Simulation summary

Within PBE, ZnCdMg₂O₄ in No. 123 is found to have a Hill shear modulus of 73.71 GPa, an E_VRH of 189.2 GPa, an elastic stiffness constant C11 of 223.5 GPa, an elastic stiffness constant C12 of 108.4 GPa and an elastic stiffness constant C13 of 105.8 GPa.
In2Ga2SbAs3 in Pm was studied in PET-OMat-S (machine-learned potential), where its Hill shear modulus equals 27.53 GPa, its E_VRH equals 69.55 GPa, its Poisson's ratio ν_H in the Hill approximation equals 0.263, its empirically predicted hardness H_V equals 4.157 GPa, its polycrystalline longitudinal sound velocity equals 4.033 km s⁻¹ and its polycrystalline shear wave velocity equals 2.286 km s⁻¹.
KYPt2As2 in Pmm2 was studied in PET-MAD-S 1.6 (machine-learned potential), where its Hill shear modulus equals 19.64 GPa and its E_VRH equals 53.96 GPa.
Zr₃GeO₈ in No. 65 was studied in rigid-ion Morse (force field), where its Hill shear modulus equals 126.6 GPa, its E_VRH equals 327.6 GPa, its Poisson's ratio ν_H in the Hill approximation equals 0.294, its polycrystalline longitudinal sound velocity equals 8.871 km s⁻¹, its polycrystalline shear wave velocity equals 4.791 km s⁻¹ and its θ_D from the mean sound velocity equals 697.3 K.
Within r2SCAN+rVV10, Au₂RbK in No. 225 is found to have a Hill shear modulus of 9.93 GPa, an E_VRH of 25.48 GPa, an elastic stiffness constant C11 of 28.69 GPa, an elastic stiffness constant C12 of 15.03 GPa, an elastic stiffness constant C44 of 12.76 GPa and a Poisson's ratio ν_H in the Hill approximation of 0.283.
rock-salt InN in No. 225 (with the lattice vectors of ScN) was studied in vdW-DF2, where its Hill shear modulus equals 130.9 GPa, its E_VRH equals 335.3 GPa, its elastic stiffness constant C11 equals 429.6 GPa, its elastic stiffness constant C12 equals 167.5 GPa and its elastic stiffness constant C44 equals 130.8 GPa.
InBaBO₃F₂ in No. 190 was studied in SevenNet-0 (machine-learned potential), where its Hill shear modulus equals 21.87 GPa, its E_VRH equals 58.18 GPa, its elastic stiffness constant C11 equals 103.3 GPa, its elastic stiffness constant C12 equals 70.11 GPa, its elastic stiffness constant C13 equals 27.91 GPa and its elastic stiffness constant C33 equals 77.24 GPa.
Within LDA, Ag₂Se in No. 63 (relaxed from Cmcm) is found to have a Hill shear modulus of 11.60 GPa, an E_VRH of 31.44 GPa, a Poisson's ratio ν_H in the Hill approximation of 0.355, a polycrystalline longitudinal sound velocity of 2.562 km s⁻¹, a polycrystalline shear wave velocity of 1.216 km s⁻¹ and a θ_D from the mean sound velocity of 148.1 K. In the lab, Ag2Se (P212121) shows a Debye temperature of 141 K (298 K).